First-principles data

| Crystal | Case | Theory | Remark | Result |
|---|---|---|---|---|
| α-cristobalite SiO2(101) with 4.9 Q³ silanols/nm² | C atom (bonded to 3 H and C; one of 2 alike) of intact adsorbed Mg(EtCp)2, at a coverage of 0.61/nm² | r2SCAN+rVV10 | - | bonded C–H distance 1.09 Å; r(C-C) 1.53 Å; z − z(top heavy atom of the adsorbate-free surface) 2.7 Å |
| the gas-phase dissociative electron attachment e⁻ + SiF2(NEtMe) → SiF(NEtMe) + F⁻ | - | B2GP-PLYP-D3(BJ)//ωB97X-D3(BJ) | not checked against measurements | thermodynamic threshold energy at 0 K 1.13 eV |
| individual Ni adatom on top of the second pseudomorphic Ni layer on Co(0001) | - | RPBE | the added element's arrangement is assumed | nearest Ni neighbor distance at the minimum-energy binding site 2.32 Å; adatom height at the lowest-energy site, relative to the outermost atom of the clean surface 1.80 Å; Bader charge at the lowest-energy site 0.08 e; unsigned Hirshfeld spin moment of the adatom in its ground-state adsorption site 0.95 μ_B; energy in the hcp hollow less that in the fcc hollow -0.002 eV |
| cleavage of hydrogen from surface-bound N(CH3)2, with CH3NCH2 and H both staying adsorbed, on NiSi2(111) terminated by silicon | - | rev-vdW-DF2 | not checked against measurements | ΔEr (each adsorbed species calculated separately) 0.59 eV |
| cubic scandium(III) oxide | phosphorus substituting for oxygen | DD-RSH-CAM | an unsure finite-size correction; the host's gap may be too wide; this method missed its lab check | (5+/1+) thermodynamic transition level above the valence band edge 3.61 eV; (5+/1+) thermodynamic transition level below the conduction band edge 3.67 eV |
| InGaZnO4 in the amorphous phase | H atom (of a hydroxyl; nearest O at 0.969 and 2.27 Å; its O has Ga at 1.94 Å (which has 5 O), Zn at 2.25 Å (5 O), In at 2.39 Å (5 O)) at an O vacancy holding two H (charge +2; as one H on metal and a hydroxyl; the missing O was bonded to 3 In and 1 Zn; nearest metals In at 2.0 Å, In at 2.3 Å, In at 2.4 Å, Zn at 2.4 Å and Zn at 3.0 Å) | HSE06 on r2SCAN geometries | such values missed their lab check, which had only other elements; a learned potential made the glass | C_Q(²H) 0.292 MHz; asymmetry parameter η of the electric field gradient tensor 0.03 |
| corundum (aluminium oxide) | carbon substituting for aluminum, +1 charge state, C relaxed off-center, excluding scattering by free carriers, orientationally averaged | HSE06 (partly with r2SCAN force constants) + T-matrix and Boltzmann transport | the same calculation in r2SCAN missed its lab check on dopants that give free carriers; the defect's scattering is probably a little low | defect concentration for a 10% reduction in lattice thermal conductivity at room temperature 3.3e+19 cm⁻³; defect concentration for a 50% reduction in lattice thermal conductivity at room temperature 5.5e+20 cm⁻³ |
| Si dangling bond back-bonded to two Si and one O near the interface of the HfO2/SiO2/Si(001) stack | 0.5 Å into the Si from interface 4, the lower (001) face of Si against SiO2, total charge 0, reaction: Si-F → bare Si + F in a nearby bond | HISS | one path at one site in one model; the bonds that change differ from those named; not checked against measurements | forward activation energy 2.96 eV; reverse reaction barrier 0.80 eV; energy of reaction (final minus initial state) 2.15 eV |